Simulation summary

Ge2Si3 (space group C2/m), (001)-oriented surface, 10.6 Å layer with hydrogen surface passivation / DFT (LDA) (remark: doubtful: it includes the strain energy of another functional's geometry) / γ (relative to bulk and molecular H2): 0.252 J/m²